Computed values

compound; symmetry; functional; result
Bi₂Ti₄V; I4/mcm; DFT-r2SCAN; "electron occupation of the 3d subshell per titanium atom 2.9; DOS-weighted average of E − E_F over occupied Ti 3d states -1.20 eV; electron occupation of the 3d subshell per vanadium atom 4.0; DOS-weighted average of E − E_F over occupied V 3d states -1.36 eV; electron occupation of the 6s subshell per bismuth atom 1.7; DOS-weighted average of E − E_F over occupied Bi 6s states -10.98 eV"
Sc₃Se₆Y; P2₁/m; DFT-r2SCAN; "electron occupation of the 4d subshell per yttrium atom 1.8; electron occupation of the 3d subshell per scandium atom 1.6; electron occupation of the 4p subshell per selenium atom 4.7; band center ε_4p − E_VBM of occupied Se states -2.62 eV"
Mg₂Sr₂Zn₃; C2/m; DFT-r2SCAN; "electron occupation of the 3d subshell per zinc atom 10; DOS-weighted average of E − E_F over occupied Zn 3d states -7.33 eV"
GeSb₄Sn₅; I4/mmm; r²SCAN+rVV10; "electron occupation of the 5s subshell per tin atom 1.6; DOS-weighted average of E − E_F over occupied Sn 5s states -6.89 eV; electron occupation of the 5p subshell per tin atom 2.3; DOS-weighted average of E − E_F over occupied Sn 5p states -3.50 eV; electron occupation of the 4s subshell per germanium atom 1.6; DOS-weighted average of E − E_F over occupied Ge 4s states -7.88 eV"
AuBaGa₃; Cmcm; DFT-r2SCAN; "electron occupation of the 5p subshell per barium atom 5.9; DOS-weighted average of E − E_F over occupied Ba 5p states -13.47 eV; electron occupation of the 5d subshell per gold atom 9.6; DOS-weighted average of E − E_F over occupied Au 5d states -4.92 eV; electron occupation of the 4s subshell per gallium atom 1.3; DOS-weighted average of E − E_F over occupied Ga 4s states -6.06 eV"
AsF₃IRb; P1̄; DFT-r2SCAN; "electron occupation of the 4p subshell per rubidium atom 6.0; band center ε_4p − E_VBM of occupied Rb states -9.76 eV; electron occupation of the 4s subshell per arsenic atom 1.6; band center ε_4s − E_VBM of occupied As states -8.34 eV; electron occupation of the 4p subshell per arsenic atom 1.5; band center ε_4p − E_VBM of occupied As states -5.38 eV"
InMn₂Pd₉; P4/mmm; DFT-r2SCAN; "electron occupation of the 3d subshell per manganese atom 5.4; DOS-weighted average of E − E_F over occupied Mn 3d states -2.87 eV; electron occupation of the 4d subshell per palladium atom 9.4; DOS-weighted average of E − E_F over occupied Pd 4d states -2.63 eV; electron occupation of the 5s subshell per indium atom 1.1; DOS-weighted average of E − E_F over occupied In 5s states -5.93 eV"
F₂K₃O₅Pu₂; P1̄; r²SCAN+U; "electron occupation of the 2p subshell per oxygen atom 4.7; band center ε_2p − E_VBM of occupied O states -2.46 eV; electron occupation of the 2p subshell per fluorine atom 5.6; band center ε_2p − E_VBM of occupied F states -4.26 eV"
C4H4N6O2; P21/c; r²SCAN+rVV10; "electron occupation of the 2p subshell per carbon atom 2.0; band center ε_2p − E_VBM of occupied C states -6.46 eV; electron occupation of the 1s subshell per hydrogen atom 0.5; band center ε_1s − E_VBM of occupied H states -7.96 eV; electron occupation of the 2p subshell per oxygen atom 4.7; band center ε_2p − E_VBM of occupied O states -3.26 eV"
Cu₂MgO₄; P3m1; DFT-r2SCAN; "electron occupation of the 3d subshell per copper atom 8.9; DOS-weighted average of E − E_F over occupied Cu 3d states -3.74 eV; electron occupation of the 2p subshell per oxygen atom 5.1; DOS-weighted average of E − E_F over occupied O 2p states -3.30 eV"
Y2FeIrGa4; Amm2; DFT-r2SCAN; "electron occupation of the 4d subshell per yttrium atom 2.1; DOS-weighted average of E − E_F over occupied Y 4d states -2.58 eV; electron occupation of the 3d subshell per iron atom 6.7; DOS-weighted average of E − E_F over occupied Fe 3d states -2.64 eV; electron occupation of the 5d subshell per iridium atom 8.1; DOS-weighted average of E − E_F over occupied Ir 5d states -2.73 eV"
Ta6Nb3Te2S3; P21/m; DFT-r2SCAN; "electron occupation of the 5p subshell per tellurium atom 4.2; DOS-weighted average of E − E_F over occupied Te 5p states -4.03 eV; electron occupation of the 3p subshell per sulfur atom 4.3; DOS-weighted average of E − E_F over occupied S 3p states -5.94 eV"